{"formula": "K2HgSeTe", "sg": "P21/m", "xc": "MACE-MPA-0 (machine-learned potential)", "volume [Å³ per atom]": 39}
{"formula": "Co2Cu5", "sg": "C2/m", "xc": "DFT-HSE06", "computed band gap [eV]": 0.0}
{"formula": "Pt4SSe6Te", "sg": "Cm", "xc": "rVV10", "remark": "doubtful", "density of states within about 0.4 eV of the Fermi level [states/eV per atom]": 0.289}
{"formula": "HfZr2TiSe8", "sg": "P3m1", "case": "In substituting for Zr (site 1 of 2), 1 in 8", "xc": "r2SCAN+D3(BJ)", "lattice constant a [Å]": 3.728, "lattice constant c [Å]": 24.35, "mean distance from the doped site to its 6 nearest neighbours [Å]": 2.731, "change in volume per atom [%]": -0.530}